Calculated properties

- alpha-Al2O3 (space group R-3c), C–Ca complex (C_O–Ca_Al), charge 0, spin 1/2, about C1 symmetry, nucleus: Ca with 5 O at 2.10 to 2.48 Å and 1 C at 2.31 Å, part of the defect, 2.31 Å from the atom with the most spin: r2SCAN on HSE06 geometries (remark: this charge is never the stable one) quadrupole coupling eQVzz/h of ⁴³Ca -5.33 MHz, net spin on the atom (in its Voronoi cell) 0.005 electrons